Within HSE06-D3(BJ)//r²SCAN+rVV10 with a ωB97M-V cluster correction, the reaction O-SiF3* + H2O → O-SiF2(OH)* + HF (co-reactant's ligand exchange; following O-H* + SiF4 → O-SiF3* + HF; the grafted Si is bonded to one O of the surface) on α-cristobalite SiO2(101) with 4.9 single silanols per nm² (1.63 nm² cell) (remark: not checked against measurements) is found to have a binding energy of the reactant to the surface (negative if bound) of -0.74 eV, a reaction energy with reactants and products at infinite separation of 0.13 eV, a reaction energy from isolated reactants to adsorbed products (before desorption) of -0.50 eV and a ΔE_des (gaseous product) of 0.63 eV.

Within DFT (PBEsol), the band of the skeletal bend at N bonded to two C and two Mo (mixed with the antisymmetric Mo-N stretch of N bonded to two C and two Mo; the lower in wavenumber of 2 such; one mode per cell) at the reacting site after the step SiMe3(NMe2) → SiMe3* + NMe2* on bare Mo(110) surface (1.1 nm² cell) (remark: such values missed their lab check in r2SCAN+rVV10; the product may have lower forms) is found to have a harm. freq. of 377 1/cm.